DFT results

* In2SiO5 (No. 15): PBE0 net moment 0.00 μB per atom
* Zr6ON2 (No. 58): isotropic Eliashberg theory in r2SCAN superconducting temperature by isotropic Eliashberg theory in r2SCAN 4.5 K